At the r2SCAN meta-GGA level, hexagonal HfCuGa (P63/mmc, no. 194) (remark: the crystal is unstable) shows an energy given off on taking up solid S of 2.46 eV per S atom.